MgZnO2, Pmc2₁ phase, with 6.25% of Zn replaced by Ga (1.3 × 10^21 cm^-3), chemically ordered alloy, periodic neutral impurities, r2SCAN lattice of the undoped host, spin-orbit coupling neglected by DFT (r2SCAN) (remark: not checked against measurements) → Fermi level above the conduction band edge 1.096 eV
Zn2SnO4 (P4122) with W on 3.12% of the Zn sites (7.7×10²⁰ cm⁻³), periodic array of neutral dopants, site beside 6 O, at the undoped r2SCAN lattice, site symmetry 2, no spin-orbit coupling by LAK on r2SCAN geometries (remark: not checked against measurements) → Fermi level above the conduction band edge (undoped host with as many electrons in rigid bands) 0.945 eV, density of states at the Fermi level (undoped host with as many electrons in rigid bands) 1.5e+21 per eV per cm³
BP (space group F-43m) doped with 6.7×10²⁰ cm⁻³ Si occupying 1.56% of the B sublattice, periodic dopants in the neutral charge state, lattice vectors of the r2SCAN-relaxed undoped host, spin-orbit effects omitted by DFT (r2SCAN) (remark: not checked against measurements) → Fermi level above the conduction band edge (undoped host with as many electrons in jellium) 0.193 eV
InN (space group P6_3mc) doped with 8.9×10²⁰ cm⁻³ of O replacing 2.78% of the N atoms, periodic dopants in the neutral charge state, lattice vectors of the r2SCAN-relaxed undoped host, spin-orbit effects omitted by DFT (r2SCAN) (remark: not checked against measurements) → Fermi level above the conduction band edge (undoped host with as many electrons in rigid bands) 1.582 eV, density of states at the Fermi level (undoped host with as many electrons in rigid bands) 1.7e+21 per eV per cm³
In2O3 (Ia-3) with Ge on 1.56% of the In sites (4.8×10²⁰ cm⁻³), periodic array of neutral dopants, site beside 6 O, at the undoped r2SCAN lattice, site symmetry -3, no spin-orbit coupling by LAK on r2SCAN geometries (remark: not checked against measurements; another form is close in energy, and other methods may prefer it) → Fermi level above the conduction band edge (undoped host with as many electrons in rigid bands) 0.813 eV, density of states at the Fermi level (undoped host with as many electrons in rigid bands) 1.1e+21 per eV per cm³
GaP (space group F-43m) doped with 7.7×10²⁰ cm⁻³ Sn occupying 3.12% of the Ga sublattice, periodic dopants in the neutral charge state, lattice vectors of the r2SCAN-relaxed undoped host, spin-orbit effects omitted by DFT (r2SCAN) (remark: not checked against measurements; the sampled k-points may miss some valleys) → Fermi level above the conduction band edge (undoped host with as many electrons in jellium) 0.216 eV
Sb-doped anatase TiO2 (I41/amd) with 6.25% of the Ti sites substituted (1.8×10²¹ cm⁻³), periodic dopants in the neutral charge state, lattice vectors of the r2SCAN-relaxed undoped host, spin-orbit effects omitted by HSE06 on r2SCAN geometries (remark: not checked against measurements) → Fermi level above the conduction band edge (undoped host with as many electrons in jellium) 0.540 eV
Zn2SnO4 (P4122) with 12.5% of the Sn sites occupied by Sb (1.5×10²¹ cm⁻³), periodic dopants in the neutral charge state, lattice vectors of the r2SCAN-relaxed undoped host, spin-orbit effects omitted by HSE06 on r2SCAN geometries (remark: not checked against measurements) → Fermi level above the conduction band edge (undoped host with as many electrons in jellium) 1.439 eV
Zn2SnO4 (P4122) with 12.5% of the Zn sites occupied by Ce (3.1×10²¹ cm⁻³), neutral dopants periodically arranged on sites with 4-fold oxygen coordination, undoped lattice constants from r2SCAN, SOC omitted by DFT (r2SCAN) (remark: not checked against measurements) → Fermi level above the conduction band edge (undoped host with as many electrons in jellium) 1.935 eV
InN (P63mc) with S on 1.39% of the N sites (4.5×10²⁰ cm⁻³), periodic array of neutral dopants, at the undoped r2SCAN lattice, no spin-orbit coupling by TASK on r2SCAN geometries (remark: not checked against measurements) → Fermi level above the conduction band edge 1.167 eV
CdSe:Al (wurtzite, P6₃mc) with Al replacing 2.78% of the Cd atoms (4.9×10²⁰ cm⁻³), without spin-orbit coupling, r2SCAN+rVV10 cell size and shape kept as before doping, periodically spaced neutral dopants by TASK on r2SCAN geometries (remark: not checked against measurements) → Fermi level above the conduction band edge (undoped host with as many electrons in jellium) 0.964 eV
chlorine-doped 2H-WS2 (P63/mmc) at a doping concentration of 2.3×10²¹ cm⁻³ (6.25% of S sites), bulk layered host, neutral dopants in periodic supercell geometry, lattice held at undoped r2SCAN+rVV10 values, site sym. 3m, w/o SOC by r2SCAN on r2SCAN+rVV10 geometries (remark: not checked against measurements; another form is close in energy, and other methods may prefer it; the sampled k-points may miss some valleys) → Fermi level above the conduction band edge (undoped host with as many electrons in jellium) 0.271 eV
BP (F-43m) with Ge on 3.12% of the B sites (1.3×10²¹ cm⁻³), periodic array of neutral dopants, at the undoped r2SCAN lattice, no spin-orbit coupling by DFT (r2SCAN) (remark: not checked against measurements) → Fermi level above the conduction band edge (undoped host with as many electrons in jellium) 0.305 eV
α-Ga2O3:Sn (R-3c) with Sn_Ga on 6.25% of Ga sites, 2.6×10²¹ cm⁻³, periodic dopants in the neutral charge state, lattice vectors of the r2SCAN-relaxed undoped host, spin-orbit effects omitted by TASK on r2SCAN geometries (remark: not checked against measurements) → Fermi level above the conduction band edge 1.565 eV
S-doped GaP (F-43m, 6.25% of P sites substituted, 1.5×10²¹ cm⁻³), periodic dopants in the neutral charge state, lattice vectors of the r2SCAN-relaxed undoped host, spin-orbit effects omitted by TASK on r2SCAN geometries (remark: not checked against measurements; the sampled k-points may miss some valleys) → Fermi level above the conduction band edge (undoped host with as many electrons in jellium) 0.330 eV
Zn2SnO4 (P4122) with H on 3.12% of the O sites (1.5×10²¹ cm⁻³), periodic array of neutral dopants, site beside 3 Zn and 1 Sn, at the undoped r2SCAN lattice, site symmetry 1, no spin-orbit coupling by TASK on r2SCAN geometries (remark: not checked against measurements) → Fermi level above the conduction band edge (undoped host with as many electrons in jellium) 1.301 eV
Zn2SnO4 (P4122) with substitutional Sb_Sn on 6.25% of Sn sites, 7.7×10²⁰ /cm³, periodic dopants in the neutral charge state, lattice vectors of the r2SCAN-relaxed undoped host, spin-orbit effects omitted by DFT (r2SCAN) (remark: not checked against measurements) → Fermi level above the conduction band edge (undoped host with as many electrons in rigid bands) 0.966 eV, density of states at the Fermi level (undoped host with as many electrons in rigid bands) 1.5e+21 per eV per cm³
BAs (space group F-43m) doped with 5.7×10²⁰ cm⁻³ Si occupying 1.56% of the B sublattice, periodic dopants in the neutral charge state, lattice vectors of the r2SCAN-relaxed undoped host, spin-orbit effects omitted by HSE06 on r2SCAN geometries (remark: not checked against measurements) → Fermi level above the conduction band edge 0.198 eV
Zn2SnO4 (P4122) with substitutional Ce_Zn on 3.12% of Zn sites, 7.7×10²⁰ /cm³, neutral dopants periodically arranged on sites with 4-fold oxygen coordination, undoped lattice constants from r2SCAN, SOC omitted by TASK on r2SCAN geometries (remark: not checked against measurements; the relaxation didn't fully converge) → Fermi level above the conduction band edge (undoped host with as many electrons in rigid bands) 0.888 eV, density of states at the Fermi level (undoped host with as many electrons in rigid bands) 1.6e+21 per eV per cm³
CdS:Cl (wurtzite, P6₃mc) with Cl replacing 2.78% of the S atoms (5.5×10²⁰ cm⁻³), without spin-orbit coupling, r2SCAN+rVV10 cell size and shape kept as before doping, periodically spaced neutral dopants by LAK on r2SCAN geometries (remark: not checked against measurements) → Fermi level above the conduction band edge (undoped host with as many electrons in rigid bands) 0.887 eV, density of states at the Fermi level (undoped host with as many electrons in rigid bands) 1.3e+21 per eV per cm³